Within ωB97M(2)//PBE0-D3(BJ), the gas-phase reaction AlH2(OH) → AlH + H2O (remark: not checked against measurements) is found to have a reaction enthalpy at 298 K of 250.2 kJ mol⁻¹.
Within PBE0-D3(BJ), the gas-phase reaction Pb(OiPr)4 → PbH(OiPr)3 + Me2CO (remark: not checked against measurements) is found to have a reaction enthalpy at 298 K of 47.8 kJ mol⁻¹ and a ΔrS(298 K, 1 bar) of 203 J/(mol K).